Computed values

RaNiO3 in R-3m by r2SCAN -> bulk elastic modulus 107 GPa